DFT results

ordered ZrGe$_{0.5}$Si$_{0.5}$O$_{4}$ [P$\bar{4}$m2], neutral Ge antisite on the Zr site (GeZr), supercell size: 24 atoms / PBEsol / mean outward NN displacement Δr around the defect: -0.163 Å / largest host-atom relaxation distance: 0.170 Å
(110) cesium chloride surface [Pm$\bar{3}$m], 16.8 Å thick film / LDA / electron affinity χ: 1.09 eV
(110) B2 iron rhodium surface [Pm$\bar{3}$m], 12.6 Å thick film / r²SCAN (remark: doubtful: it includes the strain energy of another functional's geometry) / surface energy γ: 2.09 J/m²
CdZnO2 [P3m1] / PBEsol / volume per atom: 13.9 Å3/atom